DFT results

MnP-type palladium monosilicide (Pnma), (110) top surface, current along [001], single crystal with fully diffuse surfaces by r2SCAN + a Boltzmann size-effect model (remark: not checked against measurements; its bulk resistivity comes from a calculation that missed its lab check) -> electrical resistivity at T = 295 K for a square cross-section interconnect line with 5 nm width 36.0 μΩ-cm, electrical resistivity at T = 295 K for a square cross-section interconnect line with 10 nm width 27.0 μΩ-cm, electrical resistivity at T = 295 K for a square cross-section interconnect line with 20 nm width 21.9 μΩ-cm
InAuLi2 (F-43m), (111) top surface, current along [10-1], single crystal with fully diffuse surfaces by r2SCAN + a Boltzmann size-effect model (remark: not checked against measurements; its bulk resistivity comes from a calculation that missed its lab check) -> electrical resistivity at T = 295 K for a square cross-section interconnect line with 5 nm width 29.0 μΩ-cm, electrical resistivity at T = 295 K for a square cross-section interconnect line with 10 nm width 18.7 μΩ-cm, electrical resistivity at T = 295 K for a square cross-section interconnect line with 20 nm width 13.5 μΩ-cm
Ni2CaP2 (I4/mmm), (100) top surface, current along [010], single crystal with fully diffuse surfaces by r2SCAN + a Boltzmann size-effect model (remark: not checked against measurements; its bulk resistivity comes from a calculation that missed its lab check) -> electrical resistivity at T = 295 K for a square cross-section interconnect line with 5 nm width 48.3 μΩ-cm, electrical resistivity at T = 295 K for a square cross-section interconnect line with 10 nm width 33.2 μΩ-cm, electrical resistivity at T = 295 K for a square cross-section interconnect line with 20 nm width 25.4 μΩ-cm
Al2Pt3Sr (P6/mmm), (11-20) top surface, current in that plane and perpendicular to [0001], single crystal with fully diffuse surfaces by PBEsol + a Boltzmann size-effect model (remark: not checked against measurements; its bulk resistivity comes from a calculation that missed its lab check; the lattice has imaginary phonons at 295 K in one or more functionals) -> electrical resistivity at T = 295 K for a square cross-section interconnect line with 5 nm width 109 μΩ-cm, electrical resistivity at T = 295 K for a square cross-section interconnect line with 10 nm width 66.5 μΩ-cm, electrical resistivity at T = 295 K for a square cross-section interconnect line with 20 nm width 45.4 μΩ-cm
half-Heusler PdMgSb, (110) top surface, current along [1-10], single crystal with fully diffuse surfaces by r2SCAN + a Boltzmann size-effect model (remark: not checked against measurements; its bulk resistivity comes from a calculation that missed its lab check) -> electrical resistivity at T = 295 K for a square cross-section interconnect line with 5 nm width 34.7 μΩ-cm, electrical resistivity at T = 295 K for a square cross-section interconnect line with 10 nm width 22.0 μΩ-cm, electrical resistivity at T = 295 K for a square cross-section interconnect line with 20 nm width 15.7 μΩ-cm
RuSb (Pnma), averaged over orientations, single crystal with fully diffuse surfaces by r2SCAN + SOC + a Boltzmann size-effect model (remark: not checked against measurements; its bulk resistivity comes from a calculation that missed its lab check) -> electrical resistivity at T = 295 K for a square cross-section interconnect line with 5 nm width 99.6 μΩ-cm, electrical resistivity at T = 295 K for a square cross-section interconnect line with 10 nm width 85.2 μΩ-cm, electrical resistivity at T = 295 K for a square cross-section interconnect line with 20 nm width 78.4 μΩ-cm, electrical resistivity at T = 295 K for a square cross-section interconnect line with 50 nm width 74.5 μΩ-cm
L12 InAg3, (110) top surface, current along [001], single crystal with fully diffuse surfaces by r2SCAN + a Boltzmann size-effect model (remark: not checked against measurements; its bulk resistivity comes from a calculation that missed its lab check) -> electrical resistivity at T = 295 K for a square cross-section interconnect line with 5 nm width 22.9 μΩ-cm, electrical resistivity at T = 295 K for a square cross-section interconnect line with 10 nm width 14.2 μΩ-cm, electrical resistivity at T = 295 K for a square cross-section interconnect line with 20 nm width 9.83 μΩ-cm
CaCo2Si2 (I4/mmm), (101) top surface, current along [010], single crystal with fully diffuse surfaces by r2SCAN + a Boltzmann size-effect model (remark: not checked against measurements; its bulk resistivity comes from a calculation that missed its lab check) -> electrical resistivity at T = 295 K for a square cross-section interconnect line with 5 nm width 59.4 μΩ-cm, electrical resistivity at T = 295 K for a square cross-section interconnect line with 10 nm width 36.3 μΩ-cm, electrical resistivity at T = 295 K for a square cross-section interconnect line with 20 nm width 24.7 μΩ-cm
Ni2Si (Pnma), (001) top surface, current in that plane and perpendicular to [010], single crystal with fully diffuse surfaces by r2SCAN + a Boltzmann size-effect model (remark: not checked against measurements; its bulk resistivity comes from a calculation that missed its lab check) -> electrical resistivity at T = 295 K for a square cross-section interconnect line with 5 nm width 34.9 μΩ-cm, electrical resistivity at T = 295 K for a square cross-section interconnect line with 10 nm width 26.3 μΩ-cm, electrical resistivity at T = 295 K for a square cross-section interconnect line with 20 nm width 21.7 μΩ-cm
NbRh3 (Pm-3m), (001) top surface, current along [100], single crystal with fully diffuse surfaces by r2SCAN + a Boltzmann size-effect model (remark: not checked against measurements; its bulk resistivity comes from a calculation that missed its lab check) -> electrical resistivity at T = 295 K for a square cross-section interconnect line with 5 nm width 26.9 μΩ-cm, electrical resistivity at T = 295 K for a square cross-section interconnect line with 10 nm width 17.7 μΩ-cm, electrical resistivity at T = 295 K for a square cross-section interconnect line with 20 nm width 13.0 μΩ-cm
ScRuSi (Pnma), (001) top surface, current along [010], single crystal with fully diffuse surfaces by r2SCAN + a Boltzmann size-effect model (remark: not checked against measurements; its bulk resistivity comes from a calculation that missed its lab check) -> electrical resistivity at T = 295 K for a square cross-section interconnect line with 5 nm width 57.9 μΩ-cm, electrical resistivity at T = 295 K for a square cross-section interconnect line with 10 nm width 51.1 μΩ-cm, electrical resistivity at T = 295 K for a square cross-section interconnect line with 20 nm width 47.9 μΩ-cm
Li2IrIn (F-43m), (111) top surface, current along [10-1], single crystal with fully diffuse surfaces by r2SCAN + a Boltzmann size-effect model (remark: not checked against measurements; its bulk resistivity comes from a calculation that missed its lab check) -> electrical resistivity at T = 295 K for a square cross-section interconnect line with 5 nm width 28.4 μΩ-cm, electrical resistivity at T = 295 K for a square cross-section interconnect line with 10 nm width 18.3 μΩ-cm, electrical resistivity at T = 295 K for a square cross-section interconnect line with 20 nm width 12.9 μΩ-cm
LuOs2 (P63/mmc), averaged over orientations, single crystal with fully diffuse surfaces by RPBE + a Boltzmann size-effect model (remark: not checked against measurements; its bulk resistivity comes from a calculation that missed its lab check; the mean free path is too short for Boltzmann transport to be reliable) -> electrical resistivity at T = 295 K for a square cross-section interconnect line with 5 nm width 120 μΩ-cm, electrical resistivity at T = 295 K for a square cross-section interconnect line with 10 nm width 105 μΩ-cm, electrical resistivity at T = 295 K for a square cross-section interconnect line with 20 nm width 98.7 μΩ-cm, electrical resistivity at T = 295 K for a square cross-section interconnect line with 50 nm width 94.8 μΩ-cm
Be2Ta3 (P4/mbm), averaged over orientations, single crystal with fully diffuse surfaces by PBEsol + a Boltzmann size-effect model (remark: not checked against measurements; its bulk resistivity comes from a calculation that missed its lab check; the phonons aren't converged) -> electrical resistivity at T = 295 K for a square cross-section interconnect line with 5 nm width 53.6 μΩ-cm, electrical resistivity at T = 295 K for a square cross-section interconnect line with 10 nm width 43.7 μΩ-cm, electrical resistivity at T = 295 K for a square cross-section interconnect line with 20 nm width 39.0 μΩ-cm, electrical resistivity at T = 295 K for a square cross-section interconnect line with 50 nm width 36.4 μΩ-cm
RuLu (Pm-3m), averaged over orientations, single crystal with fully diffuse surfaces by r2SCAN + SOC + a Boltzmann size-effect model (remark: not checked against measurements; its bulk resistivity comes from a calculation that missed its lab check) -> electrical resistivity at T = 295 K for a square cross-section interconnect line with 5 nm width 22.8 μΩ-cm, electrical resistivity at T = 295 K for a square cross-section interconnect line with 10 nm width 15.1 μΩ-cm, electrical resistivity at T = 295 K for a square cross-section interconnect line with 20 nm width 11.2 μΩ-cm, electrical resistivity at T = 295 K for a square cross-section interconnect line with 50 nm width 8.95 μΩ-cm
CdAu3 (Pm-3m), averaged over orientations, single crystal with fully diffuse surfaces by r2SCAN + a Boltzmann size-effect model (remark: not checked against measurements; its bulk resistivity comes from a calculation that missed its lab check) -> electrical resistivity at T = 295 K for a square cross-section interconnect line with 5 nm width 23.5 μΩ-cm, electrical resistivity at T = 295 K for a square cross-section interconnect line with 10 nm width 14.8 μΩ-cm, electrical resistivity at T = 295 K for a square cross-section interconnect line with 20 nm width 10.4 μΩ-cm, electrical resistivity at T = 295 K for a square cross-section interconnect line with 50 nm width 7.75 μΩ-cm
Li2RhAl (F-43m), (111) top surface, current in that plane and perpendicular to [10-1], single crystal with fully diffuse surfaces by r2SCAN + a Boltzmann size-effect model (remark: not checked against measurements; its bulk resistivity comes from a calculation that missed its lab check) -> electrical resistivity at T = 295 K for a square cross-section interconnect line with 5 nm width 25.4 μΩ-cm, electrical resistivity at T = 295 K for a square cross-section interconnect line with 10 nm width 16.2 μΩ-cm, electrical resistivity at T = 295 K for a square cross-section interconnect line with 20 nm width 11.6 μΩ-cm
Mg2Cu (Fddd), (100) top surface, current in that plane and perpendicular to [010], single crystal with fully diffuse surfaces, with a the shortest axis and c the longest by r2SCAN + a Boltzmann size-effect model (remark: not checked against measurements; its bulk resistivity comes from a calculation that missed its lab check) -> electrical resistivity at T = 295 K for a square cross-section interconnect line with 5 nm width 47.4 μΩ-cm, electrical resistivity at T = 295 K for a square cross-section interconnect line with 10 nm width 27.3 μΩ-cm, electrical resistivity at T = 295 K for a square cross-section interconnect line with 20 nm width 17.1 μΩ-cm
AlB2-type VB2 (P6/mmm), (10-10) top surface, current along [-12-10], single crystal with fully diffuse surfaces by r2SCAN + a Boltzmann size-effect model (remark: not checked against measurements; its bulk resistivity comes from a calculation that missed its lab check) -> electrical resistivity at T = 295 K for a square cross-section interconnect line with 5 nm width 26.4 μΩ-cm, electrical resistivity at T = 295 K for a square cross-section interconnect line with 10 nm width 17.4 μΩ-cm, electrical resistivity at T = 295 K for a square cross-section interconnect line with 20 nm width 12.9 μΩ-cm
TaPd2 (Immm), (110) top surface, current along [1-10], single crystal with fully diffuse surfaces by r2SCAN + a Boltzmann size-effect model (remark: not checked against measurements; its bulk resistivity comes from a calculation that missed its lab check) -> electrical resistivity at T = 295 K for a square cross-section interconnect line with 5 nm width 27.3 μΩ-cm, electrical resistivity at T = 295 K for a square cross-section interconnect line with 10 nm width 20.0 μΩ-cm, electrical resistivity at T = 295 K for a square cross-section interconnect line with 20 nm width 16.3 μΩ-cm
CuS2 (Pnnm), (001) top surface, current in that plane and perpendicular to [100], single crystal with fully diffuse surfaces by r2SCAN + a Boltzmann size-effect model (remark: not checked against measurements; its bulk resistivity comes from a calculation that missed its lab check) -> electrical resistivity at T = 295 K for a square cross-section interconnect line with 5 nm width 48.6 μΩ-cm, electrical resistivity at T = 295 K for a square cross-section interconnect line with 10 nm width 37.4 μΩ-cm, electrical resistivity at T = 295 K for a square cross-section interconnect line with 20 nm width 31.6 μΩ-cm
CsCl-type AlIr, averaged over orientations, single crystal with fully diffuse surfaces by PBEsol + a Boltzmann size-effect model (remark: not checked against measurements; its bulk resistivity comes from a calculation that missed its lab check) -> electrical resistivity at T = 295 K for a square cross-section interconnect line with 5 nm width 50.8 μΩ-cm, electrical resistivity at T = 295 K for a square cross-section interconnect line with 10 nm width 28.7 μΩ-cm, electrical resistivity at T = 295 K for a square cross-section interconnect line with 20 nm width 17.1 μΩ-cm, electrical resistivity at T = 295 K for a square cross-section interconnect line with 50 nm width 9.37 μΩ-cm
ZrSi2-type hafnium disilicide, (001) top surface, current along [100], single crystal with fully diffuse surfaces by r2SCAN + a Boltzmann size-effect model (remark: not checked against measurements; its bulk resistivity comes from a calculation that missed its lab check) -> electrical resistivity at T = 295 K for a square cross-section interconnect line with 5 nm width 53.4 μΩ-cm, electrical resistivity at T = 295 K for a square cross-section interconnect line with 10 nm width 33.7 μΩ-cm, electrical resistivity at T = 295 K for a square cross-section interconnect line with 20 nm width 23.5 μΩ-cm
diplatinum silicide (I4/mmm), averaged over orientations, single crystal with fully diffuse surfaces by RPBE + a Boltzmann size-effect model (remark: not checked against measurements; its bulk resistivity comes from a calculation that missed its lab check) -> electrical resistivity at T = 295 K for a square cross-section interconnect line with 5 nm width 34.4 μΩ-cm, electrical resistivity at T = 295 K for a square cross-section interconnect line with 10 nm width 19.8 μΩ-cm, electrical resistivity at T = 295 K for a square cross-section interconnect line with 20 nm width 12.3 μΩ-cm, electrical resistivity at T = 295 K for a square cross-section interconnect line with 50 nm width 7.70 μΩ-cm
Ni2SrGe (P6_3/mmc), (11-20) top surface, current along [1-100], single crystal with fully diffuse surfaces by r2SCAN + a Boltzmann size-effect model (remark: not checked against measurements; its bulk resistivity comes from a calculation that missed its lab check) -> electrical resistivity at T = 295 K for a square cross-section interconnect line with 5 nm width 16.9 μΩ-cm, electrical resistivity at T = 295 K for a square cross-section interconnect line with 10 nm width 12.5 μΩ-cm, electrical resistivity at T = 295 K for a square cross-section interconnect line with 20 nm width 10.1 μΩ-cm
alpha-moly disilicide (I4/mmm), (100) top surface, current in that plane and perpendicular to [010], single crystal with fully diffuse surfaces by r2SCAN + a Boltzmann size-effect model (remark: not checked against measurements; its bulk resistivity comes from a calculation that missed its lab check) -> electrical resistivity at T = 295 K for a square cross-section interconnect line with 5 nm width 33.0 μΩ-cm, electrical resistivity at T = 295 K for a square cross-section interconnect line with 10 nm width 24.8 μΩ-cm, electrical resistivity at T = 295 K for a square cross-section interconnect line with 20 nm width 19.4 μΩ-cm
L12 Rh3Ti, (110) top surface, current in that plane and perpendicular to [001], single crystal with fully diffuse surfaces by r2SCAN + a Boltzmann size-effect model (remark: not checked against measurements; its bulk resistivity comes from a calculation that missed its lab check) -> electrical resistivity at T = 295 K for a square cross-section interconnect line with 5 nm width 26.8 μΩ-cm, electrical resistivity at T = 295 K for a square cross-section interconnect line with 10 nm width 19.2 μΩ-cm, electrical resistivity at T = 295 K for a square cross-section interconnect line with 20 nm width 15.4 μΩ-cm
RhTi2 (I4/mmm), (111) top surface, current in that plane and perpendicular to [1-10], single crystal with fully diffuse surfaces by r2SCAN + a Boltzmann size-effect model (remark: not checked against measurements; its bulk resistivity comes from a calculation that missed its lab check) -> electrical resistivity at T = 295 K for a square cross-section interconnect line with 5 nm width 70.0 μΩ-cm, electrical resistivity at T = 295 K for a square cross-section interconnect line with 10 nm width 42.0 μΩ-cm, electrical resistivity at T = 295 K for a square cross-section interconnect line with 20 nm width 27.8 μΩ-cm
Cu2LiSi (Fm-3m), (111) top surface, current in that plane and perpendicular to [10-1], single crystal with fully diffuse surfaces by r2SCAN + a Boltzmann size-effect model (remark: not checked against measurements; its bulk resistivity comes from a calculation that missed its lab check) -> electrical resistivity at T = 295 K for a square cross-section interconnect line with 5 nm width 23.0 μΩ-cm, electrical resistivity at T = 295 K for a square cross-section interconnect line with 10 nm width 14.1 μΩ-cm, electrical resistivity at T = 295 K for a square cross-section interconnect line with 20 nm width 9.61 μΩ-cm
InHfCu2 (Fm-3m), (111) top surface, current in that plane and perpendicular to [10-1], single crystal with fully diffuse surfaces by r2SCAN + a Boltzmann size-effect model (remark: not checked against measurements; its bulk resistivity comes from a calculation that missed its lab check) -> electrical resistivity at T = 295 K for a square cross-section interconnect line with 5 nm width 38.4 μΩ-cm, electrical resistivity at T = 295 K for a square cross-section interconnect line with 10 nm width 25.2 μΩ-cm, electrical resistivity at T = 295 K for a square cross-section interconnect line with 20 nm width 18.6 μΩ-cm
Ni3Sb (Pmmn), averaged over orientations, single crystal with fully diffuse surfaces, with the a axis shorter than b by PBEsol + a Boltzmann size-effect model (remark: not checked against measurements; its bulk resistivity comes from a calculation that missed its lab check) -> electrical resistivity at T = 295 K for a square cross-section interconnect line with 5 nm width 29.9 μΩ-cm, electrical resistivity at T = 295 K for a square cross-section interconnect line with 10 nm width 20.5 μΩ-cm, electrical resistivity at T = 295 K for a square cross-section interconnect line with 20 nm width 15.9 μΩ-cm, electrical resistivity at T = 295 K for a square cross-section interconnect line with 50 nm width 13.2 μΩ-cm
Li2PtGa (F-43m), averaged over orientations, single crystal with fully diffuse surfaces by r2SCAN + a Boltzmann size-effect model (remark: not checked against measurements; its bulk resistivity comes from a calculation that missed its lab check) -> electrical resistivity at T = 295 K for a square cross-section interconnect line with 5 nm width 25.2 μΩ-cm, electrical resistivity at T = 295 K for a square cross-section interconnect line with 10 nm width 16.8 μΩ-cm, electrical resistivity at T = 295 K for a square cross-section interconnect line with 20 nm width 12.5 μΩ-cm, electrical resistivity at T = 295 K for a square cross-section interconnect line with 50 nm width 10.0 μΩ-cm